r2SCAN+rVV10 run on PdTeBrCl (P-1) finished: exfoliation energy = 18.6 meV/Å^2, energy of exfoliation = 63 meV/atom, IE (monolayer) = 6.87 eV